Simulation summary

With SevenNet-l3i5 (machine-learned potential), we obtain for LiLa2RuO6 (No. 12) (remark: not the ground state; without LO-TO splitting) a highest-frequency Γ mode without LO–TO splitting of 641 cm⁻¹.

With DFT (PBEsol), we obtain for MnNiGa (No. 194) (remark: without LO-TO splitting) a highest-frequency Γ mode without LO–TO splitting of 297 cm⁻¹.

Calculations on Pb5Si3 (Amm2) with DFT (PBEsol) (remark: without LO-TO splitting) yield a highest-frequency Γ mode without LO–TO splitting of 445 cm⁻¹.

With DFT (PBEsol), we obtain for CdY2Ag (No. 123) ((001) plane strained biaxially by +2.4%) (remark: doubtful: differences from other cells or methods may come from unequal k-meshes, smearings or other settings; without LO-TO splitting) a highest-frequency Γ mode without LO–TO splitting of 151 cm⁻¹.